According to r2SCAN meta-GGA, Fe2Mn4Cs3Sb6 (No. 12) (remark: the magnetic order is undecided) has a magnetization M of 0.60 μB/atom.

According to r2SCAN meta-GGA, ScCsCl3 (No. 194) has a volume of 28.4 Å³/atom.

At the r2SCAN meta-GGA level, Cu3Au-type Ni3Mn shows a G of 100 GPa and a modulus of elasticity of 256 GPa.

According to r2SCAN meta-GGA, Cs2CdPtCl6 (I4/mmm) has an E_f of -1.51 eV per atom.